* anti-NiAs-type NbN, point defect Ga$_{Nb}$, substitution level 1/24: DFT (PBEsol) electronic density of states near the Fermi level (within about 0.4 eV) 0.251 states/eV per atom